{"formula": "tetragonal Mg₂CdZnO₄", "sg": "P4mm", "xc": "rev-vdW-DF2", "energy of formation [eV/atom]": -1.70}
{"formula": "hexagonal WNbSe₄", "sg": "P6̄m2", "xc": "PBE+D3(BJ)", "density [g/cm³]": 8.036, "mean distance to the nearest neighbour [Å]": 2.562, "lattice constant a [Å]": 3.345, "lattice constant c [Å]": 12.64, "mean distance from the Nb site to its 6 nearest neighbours [Å]": 2.577}
{"formula": "tetragonal GeSi₂", "sg": "I4̄m2", "case": "+2% strain along [001], no Poisson relaxation", "xc": "HSE06@PBE", "calculated smallest direct gap [eV]": 1.329}
{"formula": "WS2", "sg": "P21/c", "xc": "DFT-r2SCAN", "density of states within about 0.4 eV of the Fermi level [states/eV per atom]": 0.236}
{"formula": "rhombohedral GaBP₂", "sg": "R3m", "xc": "DFT-r2SCAN", "remark": "without LO-TO splitting", "top optical phonon [cm-1]": 728}
{"formula": "Li5Ca2Eu2As5", "sg": "Cmcm", "xc": "PBE+U", "lattice constant a [Å]": 4.269, "lattice constant b [Å]": 34.80, "lattice constant c [Å]": 8.305}
{"formula": "GeSb₂Te₄", "case": "two-dimensional crystal", "xc": "WC", "ionization energy [eV]": 4.84}
{"formula": "trigonal ZrSnSSe₃", "sg": "P3m1", "case": "(0001) plane strained biaxially by +2%", "xc": "PBE+D3(BJ)", "strain normal to the (0001) plane [%]": -1.254}
{"formula": "cubic Fe", "sg": "Im3̄m", "case": "(001) in-plane biaxial strain of +1.6%, no out-of-plane cell relaxation", "xc": "MACE-MPA-0 (machine-learned potential)", "energy relative to the unstrained cell [meV/atom]": 8.493, "mean in-plane stress, positive in tension [GPa]": 6.919}
{"formula": "GaYP2", "sg": "P3m1", "xc": "DFT-PBE", "energy of formation [eV/atom]": -0.61}
{"formula": "fluorite-type CoSi₂", "sg": "Fm3̄m", "case": "(001) plane strained biaxially by +1.6%", "xc": "GFN1-xTB (tight binding)", "energy relative to the unstrained cell [meV/atom]": 3.559, "mean in-plane stress, positive in tension [GPa]": 2.578}
{"formula": "trigonal Rb₂AuMnCl₆", "sg": "P3̄m1", "case": "cell parameters taken from Cs₂AuMnCl₆", "xc": "DFT-PBE", "mean distance to the nearest neighbour [Å]": 2.741, "mean distance from the Rb site to its 12 nearest neighbours [Å]": 3.795}
{"formula": "CdZn2O3", "sg": "Cm", "xc": "DFT-PBE", "shortest distance from O to its first shell of neighbours [Å]": 1.963, "longest distance from O to its first shell of neighbours [Å]": 2.228}
{"formula": "orthorhombic InAlPAs", "sg": "Pmm2", "case": "+4.5% [100]/[001] shear strain", "xc": "PBEsol+D3(BJ)", "hole mass (harmonic mean over directions) [m_e]": 0.206, "energy relative to the unstrained cell [meV/atom]": 6.881, "shear stress [GPa]": 2.097}
{"formula": "rhombohedral NiMn", "sg": "R3̄m", "xc": "DFT-PBE", "density [g/cm³]": 8.721, "mean distance to the nearest neighbour [Å]": 2.465, "lattice constant a [Å]": 2.465, "lattice constant c [Å]": 12.33, "mean distance from the Mn site to its 12 nearest neighbours [Å]": 2.483}
{"formula": "rhombohedral ScLa₂AlO₆", "sg": "R3", "xc": "DFT-PBE", "density [g/cm³]": 5.424, "mean distance to the nearest neighbour [Å]": 2.071, "lattice constant a [Å]": 5.823, "lattice constant c [Å]": 13.94, "mean distance from the La site to its 6 nearest neighbours [Å]": 2.446}